Simulation summary

According to r2SCAN+SOC, MnNaF4 (space group #14) has an orbital moments (spins along [0.19 0 1], Mn) of -0.017 μB and an orbital moments (spins along b, Mn) of -0.011 μB.